Simulation summary

formula	space group	system	theory	remark	result
gas-phase dissociation SiHMe2Cl → SiHMe2 + Cl	-	-	B2GP-PLYP-D3(BJ)//ωB97X-D3(BJ)	not checked against measurements	BDE at 0 K 4.88 eV
iridium	Fm-3m, cubic	Sb_Ir at the ISF on the (111) plane	PBEsol on r2SCAN geometries	not checked against measurements	segregation energy at the site closest to the fault plane (negative = bound) -0.260 eV
O vacancy near the amorphous Al2O3/β-Ga2O3(-201) interface	-	1.1 Å into the amorphous Al2O3 from interface 1, total charge 0, reaction: the O vacancy + H2 → 2 H on its cations	HISS + transition-state theory with a kT/h prefactor	one path at one site in one model; not checked against measurements	log10 of the ZPE-corrected forward rate constant in s⁻¹ at 125 °C 8.2; log10 of the ZPE-corrected forward rate constant in s⁻¹ at 400 °C 10.4; log10 k_r (s⁻¹, ZPE-corrected, T = 125 °C) -22.2; log10 k_r (s⁻¹, ZPE-corrected, T = 400 °C) -7.6
bare TiN(100)	-	reaction ZnEt2 → ZnEt* + Et* (ZnEt2 = diethylzinc), 1.16 nm² cell, gas at 10 Pa	transition-state theory on optB88-vdW//r2SCAN+rVV10	r2SCAN+rVV10 missed its lab check on sticking probabilities; the product can fall back, so it assumes a further step that takes 1 s; with estimated vibrations	log10 of the net rate per site in s⁻¹ at 150 °C, ignoring competing reactions -8.1; log10 of the net rate per site in s⁻¹ at 250 °C, ignoring competing reactions -9.1; log10 of the net rate per site in s⁻¹ at 350 °C, ignoring competing reactions -9.8; log10 of the net rate per site in s⁻¹ at 450 °C, ignoring competing reactions -10.3
BPSG (Si28B6P4O75 model, Si:B:P = 14:3:2)	-	one Cl2 molecule, site of lowest insertion energy in one supercell, nearest atom of the unperturbed glass 3 Å from its center, tightest contact Cl–O 2.94 Å	PBE0-D3(BJ) on r2SCAN+rVV10 geometries	not checked against measurements; the glass is a bond-switching model	solution energy (relative to the free gas, negative if bound) -0.55 eV
gaseous SiF3(NHtBu)	-	name: (tert-butylamino)trifluorosilane	PBE0-D3(BJ)//ωB97X-D3(BJ)	not checked against measurements; the ion is at best metastable; a dipole-bound anion wouldn't show in this basis	adiabatic EA -0.73 eV
aqueous cleavage of the B-O bond of B(OH)2-OSi(OH)3 (a cluster model of borosilicate glass) by H2O2 (keeping its O-O bond)	-	3 additional explicit H₂O, etchant at 1 mol L⁻¹, associative reaction path	LC-ωPBE-D3(BJ)/SMD//B3LYP-D4	this method missed its lab check; the change with temperature is unreliable	base-10 logarithm of the per-bond Eyring rate in s⁻¹ at 80 °C and an etchant concentration of 1 mol L⁻¹ 1.9
wurtzite GaN with Ti on 18.8% of the cation sites and compensating vacancies on 6.25% of the cation sites	-	stress-free, one quasi-random Ga36Ti9N48 cell	HSE06 on r2SCAN+rVV10 geometries	this method missed its lab check	calculated VBM–CBM gap (counting any defect levels) 3.04 eV